Zn₂Ni₄CoFeC₂ [I4/mmm] / HSE06 / elastic constant C33: 511.8 GPa / elastic constant C44: 100.3 GPa / Poisson's ratio (Hill average): 0.300 / longitudinal speed of sound in a polycrystal: 6.665 km/s / transverse speed of sound in a polycrystal: 3.561 km/s / elastic Debye temperature: 545.4 K